Simulation summary

CdSnSCl2 [Cmcm] by r²SCAN+rVV10 shifted to the HSE06 gap -> refractive index at 589 nm (along a) 2.47, refractive index at 589 nm (along b) 2.37, refractive index at 589 nm (along c) 2.40
Ge2LaPd5Sr [P4/mmm, no. 123] by DFT-r2SCAN -> wavelength (dip in reflectance) 460 nm, reflectance (dip in reflectance) 41 %
PdRu4Zr5 [P4/mmm, no. 123] by DFT-r2SCAN -> mean Bader charge (Zr) 1.54 e, mean Bader charge (Ru) -1.58 e, mean Bader charge (Pd) -1.36 e
CrF2MgO8P2V [P-1, no. 2] by r²SCAN+U -> bulk modulus 105 GPa
Nb14RhTa [Cmmm, no. 65] by DFT-r2SCAN -> formation energy -0.08 eV/atom
Ag2Ba3Pd2Zn4 [P-3m1, no. 164] by DFT-r2SCAN -> unscreened plasma energy of free electrons 3.88 eV, least unscreened plasma energy over polarisations 2.70 eV, lowest plasmon 6.83 eV, plasmonic quality −ε1/ε2 at 633 nm 0.47, sunlight absorbed by an opaque piece 40 %, daylight through a 10 nm film 36 %
Cl5Li4Na [C2/m, no. 12] by DFT-HSE06 -> calculated least direct gap 7.38 eV, calculated band gap with spin-orbit coupling 7.35 eV
Co2Hf2In [Immm, no. 71] by DFT-r2SCAN -> mean spins with what they induce (Co) 0.77 μB